[transition-state theory on PBEsol] stepped Pd(100) surface with a single Ru adatom at a close-packed step (remark: the same calculation in r2SCAN+rVV10 missed its lab check on barriers; the adatom is metastable, as it's lower once it enters or rearranges the surface): terrace diffusion hop rate per path at 25 °C = 2.9e-08 s⁻¹, terrace diffusion hop rate per path at 100 °C = 0.00031 s⁻¹, terrace diffusion hop rate per path at 250 °C = 12 s⁻¹, terrace diffusion hop rate per path at 400 °C = 4200 s⁻¹